Computed values

Rb2AuI7 (space group I4/mmm) by HSE06 => computed band gap 1.22 eV